DFT results

formula, symmetry, case, functional, remark, result
In4SiS3, Cmmm, -, HSE06, doubtful: it includes the strain energy of another functional's geometry, energy relative to the I4/mmm ordering 34.60 meV atom⁻¹
Ga4TeS3, Pm, +3.38% shear strain between [100] and [010], LC-ωPBE, -, computed band gap 6.58 eV